{"formula": "PdNiCu2", "sg": "R-3m", "xc": "DFT (r2SCAN)", "density of states within about 0.2 eV of the Fermi energy [states/eV per atom]": 0.723, "average Fermi velocity [10⁵ m/s]": 4.077, "spin polarisation in the vicinity of the Fermi level [%]": -46.93, "max. atomic spin moment ms [Bohr magnetons]": 0.518}
{"formula": "LaScP2", "case": "(11-20) film, about 12 Å thick (on the ordered crystal's own axes)", "xc": "hybrid DFT (HSE06)", "E_vac − EF [eV]": 3.75}
{"formula": "trigonal Na₃InCl₆", "sg": "P3̄1c, #163", "case": "(0001) face, t_film = 6.2 Å", "xc": "DFT (r2SCAN)", "VBM depth below vacuum [eV]": 7.13}
{"formula": "hexagonal YSi₂", "case": "(101̄1) face, t_film = 7.8 Å", "xc": "HISS", "remark": "doubtful: it includes the strain energy of another functional's geometry", "specific surface energy [J m⁻²]": 0.57}
{"formula": "V₂Al₃", "sg": "P4₁32, #213", "case": "(001) face, t_film = 10.0 Å", "xc": "WC", "density of states within about 0.2 eV of the Fermi energy [states/eV per atom]": 0.811}
{"formula": "Ca₂RhIn₈", "sg": "P4/mmm, #123", "xc": "DFT (LDA)", "density of states within about 0.4 eV of the Fermi energy [states/eV per atom]": 0.426}
{"formula": "PbI₂", "sg": "P3m1, #156", "case": "2D sheet, layer count 4", "xc": "rVV10", "conduction band minimum below the vacuum level [eV]": 4.13}
{"formula": "Cu₂ZnSiSSe₃", "sg": "Cm, #8", "case": "(010) face, t_film = 3.8 Å", "xc": "DFT (r2SCAN)", "calculated band-gap energy [eV]": 2.13}
{"formula": "SrCaAuAl", "sg": "Amm2, #38", "case": "(010) face, t_film = 6.5 Å", "xc": "r²SCAN+SOC", "remark": "doubtful: it includes the strain energy of another functional's geometry", "specific surface energy [J m⁻²]": 0.72}
{"formula": "Sc₇NiI₁₂", "sg": "R3̄, #148", "case": "neutral vacant Sc site (10-fold site), supercell size: 40 atoms", "xc": "DFT (PBEsol)", "net spin magnetic moment per cell [Bohr magnetons]": 1, "max. atomic spin moment ms [Bohr magnetons]": 0.241}
{"formula": "USbTe", "sg": "P4/nmm, #129", "case": "(100) face, t_film = 6.4 Å", "xc": "HSE03", "magnetic moment [Bohr magnetons per atom]": 0.82}
{"formula": "Zr₂RuPt₃Si₄", "sg": "P4̄m2, #115", "case": "neutral vacant Pt site (5-fold site), 30-atom supercell, elemental reference states", "xc": "r²SCAN+D3(BJ)-ATM", "formation energy [eV]": 3.41}
{"formula": "IrCo₃Ni", "sg": "R3m, #160", "case": "(112̄0) face, t_film = 6.4 Å", "xc": "BEEF-vdW", "calculated band-gap energy [eV]": 0.00}
{"formula": "Ta₇Nb₉", "sg": "Pm3̄m, #221", "case": "neutral vacant Nb site (next to 1 Nb and 7 Ta), supercell size: 32 atoms", "xc": "HISS", "density of states within about 0.4 eV of the Fermi energy [states/eV per atom]": 0.995}
{"formula": "Au6In", "sg": "P4/mmm", "case": "Cd substituting for In, 1 in 4", "xc": "r²SCAN+SOC", "remark": "doubtful: it includes the strain energy of another functional's geometry", "substitutional energy [eV]": -0.13}
{"formula": "Pb₂STe", "sg": "R3m, #160", "case": "(112̄0) face, t_film = 10.6 Å", "xc": "MS0", "conduction band minimum below the vacuum level [eV]": 3.35}